## RhSi (Pnma), unsupported 1.28-nm-thick nanosheet with (001) faces, made, 16 atomic layers, both faces Si-terminated and cut 0.93 Å above the next Rh layer, 300 K, current along [100]
PBEsol + non-self-consistent spin-orbit coupling on rescaled r²SCAN geometries results
remark: not checked against measurements
ballistic conductance per width: 2.88 G₀/nm
ballistic conductance per cross-sectional area: 0.175 ×10¹⁵ S/m²
ratio to the bulk's ballistic conductance per area: 1.49
ratio to the bulk's conductivity (at the same constant relaxation time): 1.56

## Si0.5Ge0.5(100)-(2×1) surface, each dimer atom capped by one F, etch step (*Ge)(*Si)(*SiF)GeF + F(g) → (*Ge)(*Si)GeF2 + *SiF• (F• breaking the Ge-Si dimer bond, from the Ge side), at a site where one Ge atom starts bonded to F at 1.74, Si at 2.40, Si at 2.47, Ge at 2.44 Å, 1.22 nm² cell
rev-vdW-DF2//r²SCAN+rVV10 results
remark: r2SCAN+rVV10 missed its lab check on barriers; a barrierless path may exist; a lower path may exist; any barrier to the etchant's arrival is left out; its electronic state is in doubt; one random arrangement of the alloy; semilocal DFT tends to lower or remove radicals' barriers; the saddle covers only a later part of the step; the saddle covers only part of the step
reverse barrier: 0.31 eV

## amorphous In-Ga oxide (In:Ga = 1:2), Ga atom (neighbours O at 1.86, 1.92, 2.11 and 2.25 Å; H at 1.53 Å; nearest metal Ga at 2.85 Å; 1.53 Å from the defect) at an O vacancy holding two H (charge 0; as two H on metals; the missing O was bonded to 2 In and 1 Ga; nearest metals Ga at 1.9 Å, Ga at 2.7 Å, In at 2.9 Å, Ga at 3.2 Å and In at 3.3 Å)
HSE06 on r²SCAN geometries results
remark: such values missed their lab check; a learned potential made the glass
quadrupole coupling C_Q of ⁷¹Ga: -44.0 MHz
field-gradient asymmetry η: 0.50

## N on O's site near the interface of amorphous Al2O3 on amorphous InGaZn4O7, 0.8 Å into the amorphous Al2O3 from interface 1, at a site bonded to 2 Al + 1 Zn
r²SCAN results
remark: one site in one model; one charge is only metastable; the same calculation in HSE06 missed its lab check
transition level above valence band of amorphous InGaZn4O7 (0/-1): 1.40 eV

## gaseous SiCl3(iPr-amd), name: trichloro(N,N'-diisopropylacetamidinato)silane
binary-encounter-Bethe (BEB) theory on Hartree-Fock orbitals with an ωB97M-V threshold results
remark: not checked against measurements
total electron-impact ionization cross section at 10 eV: 0.196 Å²
total electron-impact ionization cross section at 12 eV: 0.728 Å²
total electron-impact ionization cross section at 15 eV: 3.53 Å²
total electron-impact ionization cross section at 20 eV: 11.0 Å²
total electron-impact ionization cross section at 30 eV: 22.5 Å²
total electron-impact ionization cross section at 50 eV: 32.4 Å²

## C-type Y2O3, cobalt replacing yttrium (Co_Y), on the Y site with 6 O neighbours at a mean 2.28 Å, net spin 3 μB at charge -1 and 2 μB at charge -2, in a metastable form at charge -1
DD-r²SCAN results
remark: a lower electronic state was found; one vibration describes it poorly; the host also self-traps holes; such values missed their lab check
emission width at 0 K (hole capture at charge -2): 0.45 eV

## amorphous indium zinc oxide with an atomic In:Zn ratio of 5:1, O atom (bonded to 3 In and 1 Zn; 3.17 Å from the defect) at interstitial H (charge -1; as H on metal; nearest metals In at 1.9 Å, In at 1.9 Å, In at 3.2 Å, In at 3.2 Å and In at 3.5 Å)
HSE06 on r²SCAN geometries results
remark: such values missed their lab check; a learned potential made the glass; usually not the lowest form at this charge; includes a lasting rearrangement of the glass
quadrupole coupling C_Q of ¹⁷O: -1.69 MHz

## Mo on Al's site near the interface of amorphous Al2O3 on monolayer MoS2, 2.9 Å into the amorphous Al2O3 from interface 1, at a site bonded to 4 O
HSE06+D3(BJ) results
remark: one site in one model; one charge is only metastable; the glass itself may hold the carrier; this method missed its lab check; includes rebonding
vertical level above valence band of monolayer MoS2 (charge +3 to +2): 1.19 eV
relaxation energy after the vertical transition (charge +3 to +2): 1.27 eV
mass-weighted displacement ΔQ between the charge states (+3/+2): 3.8 amu^½ Å

## amorphous InGaZnO4 with 6.9 OH/nm², band of the O-H stretch of weakly hydrogen-bonded OH bonded to In and Zn (one mode per cell) at the reacting site after the step O-H* + O-SiH2(NHtBu)* → (O)2SiH2* + tBuNH2 (earlier: SiH2(NHtBu)2 binds at O-H and loses NHtBu as tBuNH2), 1.2 nm² cell
GGA-PBEsol results
remark: such values missed their lab check in r2SCAN+rVV10; one small patch, and a learned potential made the glass; the product may have lower forms
harmonic wavenumber: 3509 cm-1

## amorphous TiSi2O6, reaction Si-O + H2O → Si-OH + H-O of one molecule with one Si-O bond, at one 1.61 Å bond picked as typical, with the attacked Si bonded to 4 O, and the leaving O to 2 Si at an angle of 155° to the bond
rev-vdW-DF2 on r²SCAN+rVV10 geometries results
remark: barely checked against measurements; a learned potential made the glass; other bonds change too; probably about 0.2 eV too low, to judge by coupled cluster on molecules; the search is unsure in glasses with a metal; includes the molecule's move from another atom, where it may react more easily
activation barrier (from the molecule's lowest state beside the bond): 1.60 eV

## O3/GaN(10-10)-(NH2,H) with one NH2 on every top Ga and one H on every top N, coverage 1.01 per nm², reacted: split into NOH2 (with NH2 from the surface, unbound) and O2 (on Ga), 1 O-O bond opened
r²SCAN+rVV10 results
remark: not checked against measurements; other products may be lower
reactive adsorption energy from the gas (negative if exothermic): -1.66 eV

## orthorhombic Sb2Se3 (Pnma), interstitial Ti
r²SCAN+rVV10 results
remark: the spin is unsure; a lower state may be missing
local moment on the Ti atom (charge +3, in its PAW sphere): 0.81 μB
local moment on the Ti atom (charge +2, in its PAW sphere): 1.20 μB
local moment on the Ti atom (charge -1, in its PAW sphere): 0.75 μB

## hexagonal La2O3 (P-3m1), Al on La's site next to a vacancy of O, charge -1, spin 1/2, on the O site with 4 La at a mean 2.39 Å, about Cs symmetry, nucleus: La with 7 O at 2.33 to 2.73 Å, 3.85 Å from the atom with the most spin, mean of 2 alike
DD-PBE0 on HSE06 geometries results
net spin on the atom (in its Voronoi cell): 0.005 electrons

## zircon (ZrSiO4), defect pair of aluminum replacing silicon and interstitial hydrogen (Al_Si–H_i), charge 0
r²SCAN results
Bader charge of Zr (one atom 2.7 Å from the defect's centre): 2.74 e
Bader charge of O (one atom 2.9 Å from the defect's centre): -1.49 e
Bader charge of Si (one atom 2.9 Å from the defect's centre): 3.18 e
Bader charge of Zr (one atom 3.1 Å from the defect's centre): 2.73 e
Bader charge of O (mean over 2 atoms 3.4 Å from the defect's centre): -1.49 e
Bader charge of Zr (one atom 3.6 Å from the defect's centre): 2.75 e

## gas-phase conversion of SiHI(CH3)2 to SiHI2CH3 via protonolysis by HI with release of CH4
ωB97M-V//ωB97X-D3(BJ) results
Eckart tunneling factor at the highest transition state (100 °C): 1
Eckart tunneling factor at the highest transition state (200 °C): 1
Eckart tunneling factor at the highest transition state (300 °C): 1
Eckart tunneling factor at the highest transition state (400 °C): 1

## H-transfer step from adsorbed CH3N(C)CHCHO to the Co(0001) surface, CH3N(C)CHCHO* → CH3N(C)CHCO* + H*
harmonic transition-state theory on optB88-vdW//rev-vdW-DF2 results
remark: the same calculation in rev-vdW-DF2 missed its lab check on barriers
log10 of the forward rate constant in s⁻¹ (200 °C): 6.1
log10 of the forward rate constant in s⁻¹ (300 °C): 7.2
log10 of the forward rate constant in s⁻¹ (400 °C): 8.0
log10 of the backward rate constant in s⁻¹ (300 °C, per site at unit coverages): 5.7

## amorphous gallium zinc oxide with an atomic Ga:Zn ratio of 1:1, Zn atom (bonded to 4 O; 2.80 Å from the defect) at an O vacancy (charge +2; the missing O was bonded to 1 Ga and 3 Zn; nearest metals Ga at 2.2 Å, Zn at 2.7 Å, Zn at 2.8 Å, Zn at 2.8 Å and Zn at 3.1 Å)
r²SCAN results
remark: not checked against measurements; a learned potential made the glass; includes a lasting rearrangement of the glass; without the cell's charged background, about 0.2 eV higher per unit of positive charge; with the core hole its sign may differ
initial-state Zn 1s binding-energy shift (relative to its element's mean in the defect-free film): 0.07 eV
initial-state Zn 1s binding-energy shift (relative to the same atom without the defect): -0.20 eV

## Pca2₁ ZrO2 with Si on 3.12% and Ce on 3.12% of the cation sites, stress-free, one quasi-random Zr30SiCeO64 cell, single domain, axis 1 the long one and 3 along the polarization as counted from fluorite
GGA-PBEsol results
remark: not checked against measurements; uncertain, as one strain is very soft
piezoelectric constant d33: -2.8 pm/V
piezoelectric constant d31: -3.3 pm/V
piezoelectric constant d32: -3.0 pm/V
piezoelectric constant d15: -4.3 pm/V
piezoelectric constant d24: 13.1 pm/V

## ZrC (Fm-3m), vacancy-mediated migration of magnesium, on Zr's site, paired with a vacancy of Zr
r²SCAN results
remark: not checked against measurements; a lower path may be missing; activation energies built on it missed their lab check
migration barrier (in all three dimensions): 5.53 eV
top of the highest hop in which the guest moves (above the lowest guest-vacancy pair): 3.42 eV

## fourth intermediate in the aqueous cleavage of the Si-N bond of Si(NH2)3-NH2 (a cluster model of silicon nitride) by H3PO4, 4 further explicit waters, etchant at 1 mol/L, associative path; at this point: adduct
B3LYP-D4/C-PCM results
Si-N distance (bond to the leaving group): 1.978 Å

## amorphous indium gallium zinc oxide with an atomic ratio of In:Ga:Zn = 1:3:6, Ga atom (neighbours O at 1.82, 1.82 and 1.88 Å; H at 1.62 Å; nearest metal Zn at 2.85 Å; 1.62 Å from the defect) at an O vacancy holding one H (charge +1; as H on metal; the missing O was bonded to 1 Ga and 3 Zn; nearest metals Ga at 1.7 Å, Zn at 2.0 Å, Zn at 2.1 Å, Zn at 2.6 Å and Zn at 3.4 Å)
HSE06 ΔSCF on r²SCAN geometries results
remark: not checked against measurements; a learned potential made the glass; without the cell's charged background, about 0.2 eV higher per unit of positive charge
core-level Ga 2p binding-energy shift (relative to its element's mean in the defect-free film): 0.05 eV

## monoclinic ZrO2 (P21/c), La on Zr's site next to Si on Zr's site, charge -1, C1 symmetry, local vibrational mode: the 2nd highest of 3, mainly a stretch of O-Si
HSE06 at r²SCAN's lattice results
remark: its lab check passed, but had no case like this
harmonic wavenumber: 891 cm-1

## a shorted capacitor of tetragonal (P4mm) PbTiO3 (001) between O-ended IrO2(110) electrodes, 11 cation planes thick, ending in TiO2, rutile IrO2 strained to fit the film, abrupt single-domain model
PBEsol with a finer k-mesh on r²SCAN+rVV10 geometries results
remark: the same calculation in r2SCAN+rVV10 missed its lab check; an electrode reconstructed; a band edge is near the Fermi level in r2SCAN+rVV10, so carriers may spill into the film; includes any change in the interface's bonding
change in the electron barrier on polarization switching (pointing away from the electrode minus toward it): 0.45 eV

## added helium atom in amorphous WSi2, in one cell, at the most stable site, with nearby atoms Si 2.41, Si 2.53, Si 2.55, Si 2.69, Si 2.70, Si 2.71, W 2.95, W 3.05, W 3.32, W 3.44, W 3.50 Å away
r²SCAN results
remark: a most stable site has a host atom moved to another place, and a lower one may have been missed; a learned potential made the glass
vibrational frequency of He in the fixed host (lowest of three modes): 425 cm⁻¹
vibrational frequency of He in the fixed host (middle of three modes): 461 cm⁻¹
vibrational frequency of He in the fixed host (highest of three modes): 552 cm⁻¹